Calculated properties

formula & system & functional & remark & result \\
\hline
Si(111)–H (one H per top Si atom) modified by 1.7 nm⁻² of added H & recoil ejection of H from the surface, momentum imparted along the outward normal to the topmost atom, H, held to the surface by 1 H-Si bond, 1.15 nm² surface cell at 0 K & DFT-r2SCAN & this method missed its lab check on differences between elements' cohesive energies & frozen-geometry removal energy E$_{rem}$ of neutral H 3.45 eV \\
α-phase Al$_2$O$_3$(1$\bar{1}$02), bare & recoil ejection of O from the surface, O bonded to 4 Al atoms of the slab and 0.92 Å lower than the highest atom, initial velocity along the outward normal, 1.22 nm² supercell, T = 0 K & HSE06 on r2SCAN geometries & not checked against measurements & frozen-geometry removal energy E$_{rem}$ of neutral O 9.63 eV \\
Cl-modified NiAl(110) (4.3 Cl nm⁻² added to the bare surface) & recoil ejection of Al from the surface, kick along the outward normal to the Al atom, which has 6 Al-Ni, 4 Al-Al and 1 Al-Cl bonds to the surface and lies 1.92 Å below the highest atom, 0.92 nm² cell at 0 K & RPBE on r2SCAN geometries & not checked against measurements & frozen-geometry removal energy E$_{rem}$ of neutral Al 4.86 eV \\
bare IrO2(110) & recoil ejection of O from the surface, kick along the outward normal to the O atom, which has 2 O-Ir bonds to the surface and is outermost, 1.20 nm² cell at 0 K & PBEsol on r2SCAN geometries & not checked against measurements & frozen-geometry removal energy E$_{rem}$ of neutral O 6.30 eV \\